Computed values

Crystal & Symmetry & System & Theory & Remark & Result \\
\hline
an isolated pair of neutral Xe and Re atoms & - & lowest electronic state found, relative to the separate atoms & scalar-relativistic PBE0 & not checked against measurements & energy relative to the separated atoms at R = 0.4 Å 8615.6 eV; energy relative to the separated atoms at R = 0.45 Å 5973.9 eV; energy relative to the separated atoms at R = 0.5 Å 4289.3 eV; energy relative to the separated atoms at R = 0.6 Å 2373.8 eV; energy relative to the separated atoms at R = 0.7 Å 1370.1 eV; energy relative to the separated atoms at R = 0.8 Å 816.4 eV \\
O vacancy close to the Ge(001)/Al$_2$O$_3$ interface & - & 0.4 Å into the amorphous Al2O3 from interface 1, the upper (001) face of Ge against Al2O3, total charge +1, reaction: H in the O vacancy → the vacancy + H on a nearby anion & HISS & one path at one site in one model; an end point may not be fully relaxed; may include a change elsewhere in the stack; the path dips below its end; the products have a lower arrangement; not checked against measurements & reaction energy, ΔE 1.05 eV \\
single Ag atom on freestanding 1T-PtS$_2$ monolayer with two S vacancies at nearest sites on opposite faces & - & - & r2SCAN+rVV10 & not checked against measurements; the empty opening is metastable & penetration barrier through the sheet from the landing site 1.85 eV \\
hexagonal La$_2$O$_3$ & P-3m1 & (H$_{i}$–Al$_{La}$) defect complex, lowest formation energy configuration for each q & DD-r2SCAN & not checked against measurements & min eig(P$_{ij}$), elastic dipole tensor, q = +1, E$_F$ − E$_{VBM}$ = 0 (positive for expansion) -10.6 eV; middle of the three eigenvalues of the elastic dipole P, charge state q = +1, Fermi level pinned at the VBM, P > 0 for expansion -8.1 eV; P$_1$ in the +1 charge state for E$_F$ = E$_v$ (elastic dipole principal values ordered P$_1$ ≥ P$_2$ ≥ P$_3$, positive for dilatation of the crystal) 3.5 eV \\
RuAl & Pm-3m & Sc on Al's site at the top of the slip by [001] on (110) & PBEsol on r2SCAN geometries & not checked against measurements; the straight path's top, though a path that relaxes sideways is lower & E$_{seg}$ at the site nearest the fault plane, negative for binding 0.030 eV; ΔE$_{seg}$ (most favorable site near the fault, negative = segregation favored) -0.100 eV \\
pair of neutral Ca and Zr atoms in vacuum & - & lowest electronic state found, unrestricted calculation & scalar-relativistic r2SCAN & - & N$_α$ − N$_β$ at R = 0.6 Å 2; N$_α$ − N$_β$ at R = 0.7 Å 0.00; N$_α$ − N$_β$ at R = 0.8 Å 2; N$_α$ − N$_β$ at R = 0.9 Å 2; N$_α$ − N$_β$ at R = 1 Å 4; N$_α$ − N$_β$ at R = 1.1 Å 4 \\
bare monoclinic HfO2(-111) & - & one impact of a neutral 25 eV Ar atom, incident along the normal, aimed at a point 0.1 Å from the middle of the widest gap between the top atoms, on a line that passes 0.30 Å from O 2.0 Å below the top and 1.78 Å from Hf 1.5 Å below the top, slab at 0 K, depths below the host's highest atom, negative above it & r2SCAN molecular dynamics & one trajectory, not a mean & depth coordinate of the projectile at time 1.2 fs -2.57 angstrom; depth coordinate of the projectile at time 7.1 fs -1.92 angstrom; depth coordinate of the projectile at time 13 fs -1.27 angstrom; depth coordinate of the projectile at time 19 fs -0.62 angstrom; depth coordinate of the projectile at time 25.4 fs 0.02 angstrom; depth coordinate of the projectile at time 33.2 fs 0.64 angstrom \\
wurtzite GaN with 16.7% Sc on the cation sublattice & - & (0001) layer biaxially strained by -1%, one Ga$_{40}$Sc$_8$N$_{48}$ quasirandom cell, no configurational averaging & r2SCAN+rVV10 & - & volume per cation 23.25 Å³; c-to-a ratio 1.634; average internal structural parameter u 0.3771; σ$_{in}$-plane, mean (+ tensile, − compressive) -3.9 GPa \\
Ga DB (As_2O back-bonded) near Al$_2$O$_3$/GaAs(001) with Ga termination & - & 0.8 Å into the GaAs from interface 1, the upper cation-terminated (001) face of GaAs against Al2O3, total charge 0, reaction: Ga-H + H′2 → Ga-H′ + HH′ & r²SCAN & one path at one site in one model; a doubtful saddle; no saddle lies above both ends; not checked against measurements & energy of the activated complex (ref. charge-neutral passivated site alone and free H$_2$) 1.67 eV \\
intermediate in the aqueous cleavage of the Si-O bond of Si(OSi(OH)3)2(OH)-OSi(OH)3 (a cluster model of SiO2) by HF & - & 3 further explicit waters, etchant at 1 mol/L, associative path; at this point: adduct & ωB97M-V/SMD//B3LYP-D4 & - & Wiberg bond order between the central Si and the leaving O 0.65; charge of the central Si in Knizia's intrinsic atomic orbital scheme 1.92 e; IAO partial charge of the leaving oxygen atom -1.02 e; WBI of the newly formed Si–F bond 0.41 \\
EtOH adsorbed on bare AlN(10-10) & - & coverage 1.08 per nm², intact & HSE06-D3//r2SCAN+rVV10 & not checked against measurements; at best metastable, as a reacted form is lower in r2SCAN+rVV10 & E$_{ads}$ (negative for stable adsorption) -1.76 eV \\
Hf$_{0.5}$Zr$_{0.5}$O$_2$:Zn (3.12 cat%) in the monoclinic P21/c phase with compensating V_O on 1.56% of sites & - & in-plane cell vectors of the polar phase's (111) plane scaled by -2% biaxial strain, own orientation of lowest energy, one special quasi-random Zr$_{16}$Hf$_{15}$ZnO$_{63}$ cell & r2SCAN+rVV10 & the monoclinic phase is strongly distorted & volume per cation 34.39 Å³; σ$_{in}$-plane, mean (+ tensile, − compressive) -2.1 GPa \\
the aqueous cleavage of the Si-O bond of Si(OSiH3)2(OH)-OSiH3 (a cluster model of SiO2) by F⁻ with NH4⁺ & - & 3 further explicit waters, etchant at 1 mol/L, its parts already together, associative path & ωB97M-V/C-PCM//B3LYP-D4 & this method missed its lab check & reactant-complex free energy at 25 °C, referenced to the free reactants 16.8 kJ/mol; ΔG of TS1 for Si-F bond formation at 25 °C with respect to the separate reactants 42.1 kJ/mol; G$_{rel}$ of the intermediate (adduct, 25 °C, separated reactants as reference) 25.6 kJ/mol; free energy of the second transition state (Si–O bond breaking) relative to the isolated reactants at 25 °C 69.4 kJ/mol; Gibbs energy ΔG of the post-reactive complex relative to the reactants at infinite separation (25 °C) 25.9 kJ/mol \\
free pair of neutral platinum atoms & - & lowest-energy electronic solution found, vs. two non-interacting atoms & scalar-relativistic ωB97M-V & not checked against measurements & energy relative to the separated atoms at R = 1 Å 328.8 eV; energy relative to the separated atoms at R = 1.1 Å 203.1 eV \\
bare Ru(0001) slab & - & reaction Ru(chd)(CO)3 → Ru(chd)(CO)2* + CO* (Ru(chd)(CO)3 = tricarbonyl(1,3-cyclohexadiene)ruthenium) at a full inhibitor layer of (dimethylamino)trimethylsilane (bound by SiMe3(NMe2) → SiC5H14N* + ½ H2; 1.9 per nm²), less one molecule per cell,, 1.57 nm² periodic slab model & r2SCAN+rVV10 & the inhibitors move aside, over an unknown barrier & Bader atomic charge of the C atom taking part in the reaction, at the transition state 0.70 e \\
methylated a-SiO$_2$ representing SiOCH, with surface densities of 2.8 nm⁻² for Si-CH$_3$ and 1.4 nm⁻² for OH & - & tris(dimethylamino)silane adsorbed, 1.45 nm² periodic slab model & r2SCAN+rVV10 & one patch of a glass that a learned potential made; the slab may have a lower form & d$_{min}$(N_molecule–H_surface) 1.65 angstrom; Bader charge of the adsorbate 0.09 e \\
β-Si$_3$N$_4$ (0001) surface with NH$_2$ and NH densities of 6.0 and 6.0 nm⁻², respectively & - & reaction N-H* + AlMe2Cl → N-AlMeCl* + CH4 (first ligand exchange), 1.50 nm² simulation cell & ωB97M-V//r2SCAN+rVV10 with a CCSD(T) cluster correction & r2SCAN+rVV10 missed its lab check on barriers & activation barrier from the adsorbed state 1.57 eV; apparent activation energy (TS relative to the separated reactants) -0.21 eV; barrier for the back reaction of the adsorbed products 1.38 eV \\
insertion reaction BCl$_3$ + SiCl$_2$ → BCl$_2$SiCl$_3$ in the gas phase & - & - & transition-state theory with Eckart tunneling on PW6B95-D3(BJ)//ωB97X-D3(BJ) & the same calculation in ωB97M-V missed its lab check on rates; may be far slower at low pressure & log₁₀[k$_∞$(100 °C)/(cm³ molec⁻¹ s⁻¹)] -14.5; log₁₀[k$_∞$(200 °C)/(cm³ molec⁻¹ s⁻¹)] -14.4; log₁₀[k$_∞$(300 °C)/(cm³ molec⁻¹ s⁻¹)] -14.4; log₁₀[k$_∞$(400 °C)/(cm³ molec⁻¹ s⁻¹)] -14.3 \\
monoclinic HfO$_2$(001) slab supported on non-crystalline SiO$_2$ & - & O atom (bonded to 1 Si at 1.68 Å and 2 Hf at 2.20 to 2.23 Å; 4.1 Å from the defect's centre; at the interface) at an O vacancy with added 2 H (charge +4; 0.9 Å into the amorphous SiO2 from the interface) in a stack & r2SCAN ΔSCF on HSE06 geometries & atoms' shifts narrowly missed their lab check; one small model of the interface; includes a wider rearrangement of the stack; atoms move off their sites; the passivant doesn't stay bonded at the defect; the defect has rebonded away from its first site & O 1s BE shift vs. the same atom without the defect 3.19 eV \\
Ta & Im-3m & free-standing 1.52 nm diameter [100] nanowire, 33 atoms per repeat, 300 K, current along the wire & RPBE on rescaled r2SCAN geometries & not checked against measurements; a slightly lower magnetic state may exist & ballistic Landauer conductance 27.3 G₀; G$_{ballistic}$/A 1.15 ×10¹⁵ S/m²; ballistic conductance per area normalized to the bulk value 0.659; conductivity relative to bulk at the same constant relaxation time 0.426 \\
amorphous Ga$_2$O$_3$ (a-Ga$_2$O$_3$) & - & Ga atom (bonded to 4 O; 3.38 Å from the defect) at an O vacancy holding one H (charge +1; as H on metal; the missing O was bonded to 3 Ga; nearest metals Ga at 1.7 Å, Ga at 1.9 Å, Ga at 2.5 Å, Ga at 3.1 Å and Ga at 3.5 Å) & r²SCAN & not checked against measurements; a learned potential made the glass; without the cell's charged background, about 0.2 eV higher per unit of positive charge; with the core hole its sign may differ & initial-state Ga 1s binding energy relative to the average for gallium in the defect-free film -0.13 eV; Ga 1s binding energy shift without final-state effects, relative to the same atom in the absence of the defect 0.03 eV \\
the aqueous cleavage of the Si-N bond of Si(NH2)2F-NHSiH3 (a cluster model of silicon nitride) by HF2⁻ with NH4⁺ & - & 3 further explicit waters, etchant at 1 mol/L, its parts already together, an alternative to the lowest path found, associative path & PBE0-D3(BJ)/SMD//B3LYP-D4 & this method missed its lab check; ωB97M-V's Si-N barriers are far below those from measured etch rates & Δ‡G at 25 °C (greatest increase from the reactants or any preceding local minimum) 42.0 kJ/mol \\
Rh & Fm-3m & decohesion at a (111) layer of magnesium atoms substituting for rhodium, Γ_Mg = 4.0 nm⁻² (1 per 4 primitive 2D cells), cell charge q = 0, cleaved between atomic planes spaced by 2.19 Å & RPBE on rescaled r2SCAN geometries & not checked against measurements; may be of another magnetic state & relaxed W$_{sep}$ (total for the two surfaces) 3.45 J/m² \\
the reaction Al(CH3)2* + TaCl5* → Al(CH3)2Cl* + TaCl4* on Al-terminated Al3Ta(110) & - & - & optB88-vdW//rev-vdW-DF2 & the same calculation in rev-vdW-DF2 missed its lab check & E$_{TS}$ − E$_{IS}$, with the reactants adsorbed separately as the initial state 0.01 eV \\
gas-phase dipolar dissociation e⁻ + Ru(CO)$_2$(PH$_3$) → Ru(CO)$_2$⁻ + PH$_3$⁺ + e⁻ & - & - & PBE0-D3(BJ)//ωB97X-D3(BJ) & not checked against measurements & E$_{th}$ (thermochemical, 0 K) 9.81 eV \\
Cu(111) (clean) vs. a-Ta$_2$O$_5$ (4.7 OH nm⁻²) & - & initial uptake of HfCl4 after the inhibitor 3-hexyne (100 Pa; a full layer wherever it stays), precursor supplied at 10 Pa & transition-state theory on optB88-vdW//r2SCAN+rVV10 (no better than guessing on published processes) & r2SCAN+rVV10 missed its lab check on sticking probabilities; first steps on ideal surfaces, not a film's selectivity; one patch of a glass that a learned potential made; the limits are for a further step that takes 1 s or no time; the slab has a lower form; this approach missed its lab check on selectivity; uptake on Cu(111) is rough; uptake on Ta2O5 may be too high & lower limit of log10 of the uptake-rate ratio Cu(111)/Ta$_2$O$_5$ at 150 °C -8.1; lower limit of log10 of the uptake-rate ratio Cu(111)/Ta$_2$O$_5$ at 250 °C -9.6; lower limit of log10 of the uptake-rate ratio Cu(111)/Ta$_2$O$_5$ at 350 °C -10.6; upper estimate of log10 of the uptake rate on Cu(111) relative to Ta$_2$O$_5$ at 150 °C 0.0; upper estimate of log10 of the uptake rate on Cu(111) relative to Ta$_2$O$_5$ at 250 °C 0.0; upper estimate of log10 of the uptake rate on Cu(111) relative to Ta$_2$O$_5$ at 350 °C 0.0 \\
Hf$_{0.5}$Zr$_{0.5}$O$_2$:Tb (Pca2₁, 12.5% cation-site substitution, 3.12% of O sites vacant for charge balance) & - & stress-free, Hf$_{14}$Zr$_{14}$Tb$_4$O$_{62}$ SQS supercell, one configuration & PBEsol & not checked against measurements & cell length a 5.253 angstrom; b lattice parameter 5.078 angstrom; lattice constant c 5.124 angstrom \\
pre-reactive complex for the protonolysis reaction SnCl$_4$ + N$_2$H$_4$ → Sn(NH$_2$NH)Cl$_3$ + HCl in the gas phase & - & total electron spin 0 & PBE0-D3(BJ)//ωB97X-D3(BJ) & not checked against measurements & ΔH_298 with respect to the isolated reactants -76.5 kJ/mol \\
amorphous InGaZnO4 & - & O atom (neighbours Ga at 1.97 Å (which has 5 O), In at 2.07 Å (5 O), In at 2.08 Å (5 O)), defect-free, quenched sample 2, 1 eV broadening, energy scale calibrated to ZnO's measured peak & r2SCAN with half a core hole & such values missed their lab check; a learned potential made the glass & location of the 5th of 5 maxima in the O K-edge absorption cross-section 545.9 eV \\
gas-phase dissociative electron attachment e⁻ + Ru(Me-amd)2(CO)2 → Ru(Me-amd)2(CO)⁻ (rearranged) + CO & - & Me-amd: N,N'-dimethylacetamidinato & ωB97M-V//ωB97X-D3(BJ) & not checked against measurements & E$_{th}$ (thermochemical, 0 K) 0.81 eV \\
Si-terminated MoSi$_2$(10-11) slab (hexagonal bulk structure) with MoI$_4$ adsorbed & - & - & rev-vdW-DF2 & the surface itself rearranges & adsorption zero-point energy difference, adsorbed minus free state 0.03 eV; net charge of the adsorbed species by Bader analysis -0.72 e; adsorption-induced work function shift Δφ for a surface area of 1.07 nm² per adsorbate 0.01 eV; highest unscaled harmonic adsorbate frequency ω$_{max}$ 241 cm⁻¹ \\
an isolated pair of neutral B and W atoms & - & lowest electronic state found & scalar-relativistic r2SCAN & - & E$_{HOMO}$ at R = 1.6 Å -5.10 eV; E$_{HOMO}$ at R = 1.8 Å -5.14 eV \\